Computed values

compound & space group & functional & remark & ω$_{max}$(Γ) [cm⁻¹] \\
\hline
TaMnFeSn & F-43m & DFT (PBEsol) & without LO-TO splitting & 287 \\
niobium vanadium telluride (Nb$_{3}$VTe$_{8}$) & R-3m, rhombohedral & rVV10 & not the ground state; without LO-TO splitting & 246 \\
Hf$_{3}$TaMn$_{4}$ intermetallic & P4/mmm, tetragonal & DFT (PBEsol) & without LO-TO splitting & 264 \\
LaPtAuAl$_{2}$ intermetallic & P4/nmm, tetragonal & DFT (PBEsol) & without LO-TO splitting & 326 \\
copper mercury indium sulfide (Cu$_{2}$HgIn$_{2}$S$_{5}$) & Cm, monoclinic & DFT (PBEsol) & without LO-TO splitting & 333 \\
MnFe8 & I4/mmm & PET-OMat-S (machine-learned potential) & without LO-TO splitting & 289 \\
Sr$_{2}$PtZn intermetallic & Amm2, orthorhombic & DFT (PBEsol) & without LO-TO splitting & 182 \\
Ta3Ni2 & I4/mmm & EAM (force field) & without LO-TO splitting & 216 \\
IrIn$_{2}$ intermetallic & I4/mcm, tetragonal & DFT (PBEsol) & without LO-TO splitting & 203 \\
Hg$_{4}$ZnSe$_{4}$Te & Imm2, orthorhombic & DFT (PBEsol) & without LO-TO splitting & 189 \\
MgLaYAg intermetallic & P4mm, tetragonal & DFT (PBEsol) & without LO-TO splitting & 216 \\
CuSnSb & F-43m & PET-MAD-S 1.6 (machine-learned potential) & without LO-TO splitting & 108 \\